optB88-vdW run on ordered Ta0.25Nb0.75 (space group Fm-3m, #225) (remark: doubtful: it includes the strain energy of another functional's geometry) finished: ΔH_mix from the Im-3m end members Ta and Nb = -2.339 meV/atom